Computed values

Calculations on AlZn2LiLa (space group Imm2, No. 44) (at the lattice parameters of LaPdZn2Al) with r2SCAN+D3(BJ) yield a calculated electronic band gap of 0.00 eV.
With WC, we obtain for Ru3W5 (space group Cmmm, No. 65) a calculated electronic band gap of 0.00 eV.